First-principles data

At the DFT-HSE06 level, the (112̄0) surface plane of trigonal PbSb₂O₆ (lead metaantimonate) [No. 162] (t_film = 8.1 Å) shows an ionization potential of 8.12 eV.